First-principles data

- AlCoMn3Ge in P4mm: r²SCAN largest local moment 3.65 Bohr magnetons, saturation magnetization 1.74 T, magnitude of the spin polarization at the Fermi level 4 %, energy gain of the FM state over the most stable alternative spin configuration 32 meV per magnetic atom
- FeCoNiCuSr2N4 in Pccm: r²SCAN largest local moment 2.93 Bohr magnetons, saturation magnetization 0.00 T, magnitude of the spin polarization at the Fermi level 0.00 %, energy gain of the FM state over the most stable alternative spin configuration -229 meV per magnetic atom
- Gd2BaK2O5 in R3m: r²SCAN largest local moment 6.87 Bohr magnetons, saturation magnetization 0.00 T, energy gain of the FM state over the most stable alternative spin configuration -4 meV per magnetic atom
- FeMn2B4 in Pmmm: r²SCAN largest local moment 2.43 Bohr magnetons, saturation magnetization 1.38 T, magnitude of the spin polarization at the Fermi level 26 %, energy gain of the FM state over the most stable alternative spin configuration 20 meV per magnetic atom